wurtzite AlN, sodium at the aluminum position (Na_{Al}), charge +1, spin 3/2, about C3v symmetry, nucleus: Al with 4 N at 1.86 to 1.90 Å, 3.22 Å from the atom with the most spin, mean of 3 alike | HSE | aluminum-27 nuclear quadrupole coupling eQV_zz/h: -2.88 MHz | EFG asymmetry parameter η: 0.38 | net spin within the atom's Voronoi cell: -0.003 electrons | s contribution to the site's PAW-sphere spin magnetisation: -0.001 electrons | local p-channel spin population (PAW-sphere projection): -0.002 electrons | d contribution to the site's PAW-sphere spin magnetisation: 0.001 electrons
θ-Al₂O₃ (C2/m), complex of a vacant aluminum site and nitrogen at the oxygen position (Va_{Al}–N_{O}), charge +1, spin 1/2, on the Al site with 4 O at a mean 1.77 Å and the O site with 3 Al at a mean 1.83 Å, about C1 symmetry, nucleus: Al with 6 O at 1.83 to 2.00 Å, 2.7 Å from the atom with the most spin | r2SCAN on HSE06 geometries | aluminum-27 nuclear quadrupole coupling eQV_zz/h: 3.53 MHz | net spin within the atom's Voronoi cell: 0.015 electrons